Computed values

amorphous SiO2 with 4.1 OH per nm², surface O atom (bonded to Si; accepting 2 H bonds from O; 0.6 Å below the adsorbate-free surface's top heavy atom) beside reacted 1,3-dimethylimidazol-2-ylidene (turned into C5H9N2 (with H from the slab, with no bond to the surface)), coverage 0.69 per nm² by PBEsol ΔSCF on r2SCAN+rVV10 geometries (remark: its lab check passed, but had no case like this; one small patch, and a learned potential made the glass; the surface is metastable, as it has a lower form; other products may be lower) -> core-level O 1s binding energy (from the vacuum level of the adsorbate-free surface, calibrated to one measured line) 535.63 eV, core-level O 1s binding-energy shift (relative to the substrate's own line) -2.53 eV